{"compound": "Ti2Co3Br12", "space_group": "Cm", "method": "r²SCAN+U+rVV10", "E_f [eV per atom]": -1.03}
{"compound": "CuLi3S2", "space_group": "Pn-3m", "method": "r²SCAN+rVV10", "atomic volume [A^3/atom]": 14.5}
{"compound": "Eu2GeO4", "space_group": "P21", "method": "r2SCAN", "mass per unit volume [g cm⁻³]": 6.62, "cohesive energy of the solid [eV per atom]": 5.41, "DOS at E_F [per eV per atom]": 0.07}
{"compound": "IrUGe2", "space_group": "Immm", "method": "PBE", "net spin moment [μB per atom]": 0.21}
{"compound": "GdMoGe", "space_group": "P4/nmm", "method": "r2SCAN", "mass per unit volume [g cm⁻³]": 8.89, "E_compound − E_competing phases [meV/atom]": 86, "cohesive energy of the solid [eV per atom]": 5.03, "DOS at E_F [per eV per atom]": 0.52}
{"compound": "PdMnKF5", "space_group": "Amm2", "method": "r²SCAN+U", "E_f [eV per atom]": -2.40}
{"compound": "Rh3VGe4", "space_group": "Pm", "method": "r2SCAN", "net spin moment [μB per atom]": 0.00}
{"compound": "RbCu2TaSe4", "space_group": "Ama2", "method": "r2SCAN", "calculated E_g [eV]": 1.96}